[DFT (LDA)] tetragonal AgCuZnPbSe4 [I-4] (remark: doubtful: it includes the strain energy of another functional's geometry): formation energy from the elements = -0.2 eV per atom